Compound; Space group; Method; Incompressibility [GPa]
AgB3O5; Pna21; DFT-r2SCAN; 131
C14H18CdO12S2; #2; r2SCAN+rVV10; 26
Sr2PtAu3Al4; #115; DFT-r2SCAN; 86
Sc3ZnO; Cmcm; DFT-r2SCAN; 102